crystal; space group; case; functional; remark; result
LuPdIn; P-62m; r2SCAN structure; r2SCAN + Boltzmann transport with a constant mean free path; not checked against measurements; "transverse ordinary magnetoresistance Δρ/ρ_0 (three-axis mean, B × mean free path = 100 T·nm) 2.4 %; transverse ordinary magnetoresistance Δρ/ρ_0 (three-axis mean, B × mean free path = 1000 T·nm) 52 %; orbital magnetoresistance with field parallel to current (average of three axes, B times mean free path = 100 T nm) 0.96 %; orbital magnetoresistance with field parallel to current (average of three axes, B times mean free path = 1000 T nm) 15 %"
gas-phase reaction SiF3(NEt2) → SiHF3 + EtN=CHMe; -; -; ωB97M(2)//PBE0-D3(BJ); not checked against measurements; single-step barrier height in enthalpy at 298 K 299.0 kJ mol⁻¹
LaRh3Si2; P6/mmm; r2SCAN structure; r2SCAN + Boltzmann transport with a constant mean free path; "this method missed its lab check; the bands' parts of the mean Hall coefficient nearly cancel, so unequal scattering could change even its sign; so anisotropic that a polycrystal's value can lie far from the mean"; "ordinary Hall effect (OHE) coefficient in a weak a-axis magnetic field at 295 K (negative for electrons) 3.59 ×10⁻¹⁰ m³/C; low-field ordinary Hall coeff. (295 K, B ∥ c, n-type negative) -11.4 ×10⁻¹⁰ m³/C; directional mean of the ordinary Hall coefficient for ω_cτ ≪ 1 at 295 K (R_H < 0 for electrons) -1.40 ×10⁻¹⁰ m³/C"
clean (110) surface of RuAl; -; recoil ejection of Al from the surface, kick along the outward normal to the Al atom, which has 6 Al-Ru and 4 Al-Al bonds to the surface and lies 0.01 Å below the highest atom, 1.00 nm² cell at 0 K, one trajectory after a recoil of 7.821 eV; r2SCAN molecular dynamics; -; "atomic-sphere magnetic moment of the Al at t = 67.28 fs 0.00 Bohr magnetons; atomic-sphere magnetic moment of the Al at t = 80.96 fs 0.00 Bohr magnetons; atomic-sphere magnetic moment of the Al at t = 100.01 fs 0.00 Bohr magnetons"
near-interface carbon interstitial in SiO2/4H-SiC(11-20); -; 4.7 Å into the amorphous SiO2 from interface 1, bonded to 2 O + 1 Si at charge +2, bonded to 1 O + 2 Si at charge -2; HSE06; "one site in one model; includes a wider rearrangement of the stack; not converged with the cell's size; this method missed its lab check; includes rebonding"; "E_opt(-1 → 0) above E_V of 4H-SiC 0.13 eV; reorganisation energy released in charge state 0 after vertical charge transition from -1 2.46 eV; mass-weighted structural difference between the equilibrium geometries in charge states 0 and -1 14.5 amu^½ Å"
the coincidence interface of Mo(110) with N-terminated TiN(111); -; matched at 14:13 surface cells, rotated by 0.8°, TiN strained by 0.2% and -2.7%; RPBE; "not checked against measurements; an idealized interface"; W_sep for cleavage within the Mo, interfacial Mo layer left on the interface 5.08 J/m²
gaseous SnF3; -; name: tin trifluoride; binary-encounter-Bethe (BEB) theory on Hartree-Fock orbitals with an ωB97M-V threshold; not checked against measurements; "total electron-impact ionization cross section at 12 eV 0.0383 Å²; total electron-impact ionization cross section at 15 eV 0.188 Å²; total electron-impact ionization cross section at 20 eV 0.806 Å²; total electron-impact ionization cross section at 30 eV 2.64 Å²; total electron-impact ionization cross section at 50 eV 4.55 Å²; total electron-impact ionization cross section at 70 eV 5.35 Å²"
AlN(0001) fully covered by NH2 and NH3 in a 3:1 ratio, one per top Al site; -; reaction Ru(chd)(CO)3 → Ru(chd)(CO)2* + CO (Ru(chd)(CO)3 = tricarbonyl(1,3-cyclohexadiene)ruthenium), 1.00 nm² cell, gas at 10 Pa; transition-state theory on HSE06-D3(BJ)//r2SCAN+rVV10; "r2SCAN+rVV10 missed its lab check on sticking probabilities; the polar slab has an unscreened field"; "Arrhenius activation energy referenced to the adsorbed state at 250 °C 1.94 eV; log10 of the surface reaction rate constant relative to the adsorbed state, k in s⁻¹, T = 250 °C -5.1; log10(k_rev/s⁻¹) at 250 °C 11.7; log10 of the reaction probability per surface collision at 250 °C -17.8"
one Al atom on free-standing monolayer 1H-MoTe2 with O in place of one Te of the upper face; -; -; HSE06+rVV10 on r2SCAN+rVV10 geometries; the same calculation in r2SCAN+rVV10 missed its lab check; "E_bind at the most favourable binding site, free-atom reference, positive when bound 3.04 eV; energy at the top of the pass-through barrier, relative to the atom far from the sheet -0.47 eV; ΔE_min (ref. adatom on pristine sheet) -1.29 eV; ΔE_TS for passing through the sheet (ref. adatom on pristine sheet) 1.28 eV"
an isolated pair of neutral Na and Xe atoms; -; lowest electronic state found, relative to the separate atoms; scalar-relativistic LDA; not checked against measurements; "potential energy of interaction with the atoms 3.25 Å apart 0.005 eV; potential energy of interaction with the atoms 3.5 Å apart -0.028 eV; potential energy of interaction with the atoms 3.75 Å apart -0.042 eV"
oxygen vacancy in amorphous gallium–zinc oxide (Ga:Zn atomic ratio 1:1); -; 162-atom sample no. 1; r2SCAN + transition-state theory; "a learned potential made the glass; not checked against measurements"; "activation energy of the defect diffusion coefficient, charge +2, 100–400 °C 1.80 eV; log10 of the diffusion pre-exponential factor D_0 in cm²/s, charge state +2, 100 to 400 °C -0.3"
gaseous [Nb(OEt)5]2; -; -; PBE0-D3(BJ); -; "shortest Nb-O bond length (center to ligand) 1.892 Å; longest Nb–O distance from central atom to ligand 2.162 Å; IAO atomic charge at the Nb center 1.79 e; QTAIM charge on the central Nb 2.91 e; distance between the two central atoms 3.470 Å"
Al2La; Fd-3m; 0.2 at.% excess Al; PBEsol + dilute-defect thermodynamics; the same calculation in r2SCAN missed its lab check on diffusion in compounds; "sum of effective vacancy formation energy and migration energy for diffusion via Al vacancies at 300 °C 2.83 eV; sum of effective vacancy formation energy and migration energy for diffusion via La vacancies at 300 °C 1.18 eV; apparent diffusion activation energy at 300 °C, Al antisite–vacancy complex mechanism, formation plus migration 1.77 eV; apparent diffusion activation energy at 300 °C, La antisite–vacancy complex mechanism, formation plus migration 6.27 eV; effective activation energy for divacancy-mediated diffusion at 300 °C (formation + migration) 3.08 eV; effective activation energy for diffusion via the Al interstitial at 300 °C (formation + migration) 2.93 eV"
bixbyite In2O3; Ia-3; N on O's site next to Si on In's site, charge +3, spin 1/2, on the In site with 6 O at a mean 2.19 Å, about C1 symmetry, nucleus: In with 5 O at 2.12 to 2.15 Å, 3.0 Å from the atom with the most spin; DD-PBE0 on HSE06 geometries; -; "¹¹⁵In nuclear quadrupole coupling constant 247 MHz; spin density integrated over the atom's Voronoi cell 0.001 electrons"
surface decomposition of Al(CH3)I2* to Al(CH3)I* + I* on the Al termination of θ-CuAl2(001); -; -; harmonic transition-state theory on rev-vdW-DF2; this method missed its lab check on barriers; "log10 of the forward rate coefficient in s⁻¹ at 200 °C 10.7; log10 of the forward rate coefficient in s⁻¹ at 300 °C 11.1; log10 of the forward rate coefficient in s⁻¹ at 400 °C 11.4; log10 k_b (s⁻¹ per site, unit coverages) at 300 °C 11.2; log10 of the reaction probability per incident gas molecule at 300 °C 0.0"
freestanding GaN thin film with (100) surfaces and 12 cation layers derived from the Fm-3m rocksalt structure; -; bare; one-shot HSE06 on r2SCAN+rVV10 orbitals and geometries; "this method missed its lab check; the k-mesh can miss a band edge"; bulk-referenced ionization potential (average of the two surfaces) 5.35 eV